Simulation summary

compound, symmetry, case, theory, result, experiment
6H-SiC, P63mc, +2.25% shear strain between [1-100] and [11-20], SCAN, optical absorption threshold at 10 per micron 5.027 eV; optical reflectance for 589 nm light 20.50 %; n at 589 nm 2.655; imaginary part of the refractive index at 589 nm 0.000; n at 193 nm 3.970; imaginary part of the refractive index at 193 nm 1.247, "unstrained SiC (α, 6H, P63mc): refractive index = 2.67"
MnAgSe2, "R3m, no. 160", -, SCAN, DOS within ~0.2 eV of E_F 0.323 states/eV per atom; average band velocity magnitude at E_F 4.072 10⁵ m/s; spin polarization ratio near the Fermi energy 100 %; largest local spin magnetic moment μ_spin 3.852 μB, -
Al3CrCd2O8, "R-3m, no. 166", +2.25% shear strain between [11-20] and [0001], PBEsol+DMFT, largest long-lived d-shell local moment in the paramagnetic state 2.969 μB; largest instantaneous d-shell magnetic moment 3.099 μB, -
InSb, "Pmna, no. 53", +3% uniaxial strain along [001], optB86b-vdW, DOS within ~0.4 eV of E_F 0.554 states/eV per atom, -